Calculated properties

According to HISS, an As vacancy near the interface of HfO2 on GaAs(110) (0.9 Å into the GaAs from interface 1, the upper (110) face of GaAs against HfO2, at a site bonded to 3 Ga + 1 Hf) (remark: one site in one model; one charge is only metastable; includes a wider rearrangement of the stack; not converged with the cell's size; the same calculation in HSE06 missed its lab check) has an ε(+3/+1) − E<sub>VBM</sub>, GaAs of -0.17 eV and an ε(+2/+1) − E<sub>VBM</sub>, GaAs of -0.81 eV.